Simulation summary

Compound, Space group, Method, Result, measured
BaCa2Si2, P21/m, HSE, calculated E_gap 0.0 eV, -
Ta2WS6, C2/m, r2SCAN+rVV10, electronic density of states N(E_F) with SO coupling 0.26 per eV per atom; SOC-corrected cohesive energy 5.70 eV per atom, -
C₁₇H₁₄AgClN₂O₅, "P2₁/m, No. 11", r2SCAN+rVV10, energy spacing of the two uppermost valence bands 0.09 eV, -
K₂RuBr₂F₄, "C2/m, No. 12", r²SCAN, calculated E_gap 0.4 eV, -
K₂AgP (potassium silver phosphide), "Cmcm, No. 63", r2SCAN+rVV10 shifted to the HSE06 gap, calculated energy difference ΔE (absorption onset minus band gap) 0.37 eV; energy at which direct absorption first reaches 10 per micrometre 2.46 eV; α_direct at λ = 589 nm 0.44 per μm; theoretical maximum power conversion efficiency of a 0.5 μm thick solar cell from direct absorption 16.9 %, -
CrSe₂ (chromium selenide), "R3m, No. 160", r2SCAN+rVV10 shifted to the HSE06 gap, refractive index perpendicular to the c axis at 589 nm 4.01; index of refraction for c-polarized light (589 nm) 4.06, -
Sr3YB24, Pmmm, r²SCAN, Re(ε) at 633 nm 6.8; Im(ε) at 633 nm 0.87, -
Sc₄MgPd₅ intermetallic, "P4/mmm, No. 123", r²SCAN, energy width ΔE of the hyperbolic window 0.00 eV; absorptive part ε_2 of the interband dielectric function averaged from 800 to 2500 nm 19, -
Ni₃PdSe₈ (nickel palladium selenide), "C2/m, No. 12", r2SCAN+rVV10, ⟨q_Bader⟩(Ni) 0.51 e; ⟨q_Bader⟩(Pd) 0.29 e; ⟨q_Bader⟩(Se) -0.23 e, -
ScMn₂CP, "Cmcm, No. 63", r²SCAN, DOS at the Fermi level 0.25 per eV per atom, -
ScTa₄Mn₅ intermetallic, "P4/mmm, No. 123", r²SCAN, saturation magnetization 0.38 T; degree of spin polarisation at the Fermi energy -29 %, -
Zn₃(AsO₄)₂, "P2₁/c, No. 14", r²SCAN, shear modulus 35.8 GPa; Young modulus 96.2 GPa; Poisson's ratio 0.34; mass density 4.93 g cm⁻³; bulk modulus 101 GPa; elastic anisotropy (universal index) 0.46, Zn3(AsO4)2 (phase not stated): density 4.913 g/cm³ (288 K)